First-principles data

[PBEsol] TaAsO5 (space group P4/nmm, tetragonal): elastic constant C44 = 52.39 GPa, highest zone-centre vibration of the computed cell = 984.6 cm⁻¹, Poisson's ratio (Hill average) = 0.296, longitudinal speed of sound in a polycrystal = 6.003 km/s, transverse speed of sound in a polycrystal = 3.232 km/s, elastic Debye temperature = 459.6 K
[Stillinger-Weber (force field)] Cd4ZnSeTe4 (space group I-4m2, tetragonal): elastic constant C44 = 24.20 GPa, Poisson's ratio (Hill average) = 0.300, longitudinal speed of sound in a polycrystal = 3.595 km/s, transverse speed of sound in a polycrystal = 1.922 km/s, elastic Debye temperature = 202.4 K
[PET-OMAD-S (machine-learned potential)] InAl2P2N (space group P3m1, trigonal): elastic constant C44 = 34.36 GPa, Poisson's ratio (Hill average) = 0.304, Vickers hardness (empirical estimate) = 6.351 GPa, longitudinal speed of sound in a polycrystal = 6.395 km/s, transverse speed of sound in a polycrystal = 3.395 km/s, elastic Debye temperature = 426.6 K
[PET-OMAD-S (machine-learned potential)] Ti2Zn2InGa (space group P-6m2, hexagonal): elastic constant C44 = 71.56 GPa, Poisson's ratio (Hill average) = 0.259, longitudinal speed of sound in a polycrystal = 5.188 km/s, transverse speed of sound in a polycrystal = 2.959 km/s, elastic Debye temperature = 388.2 K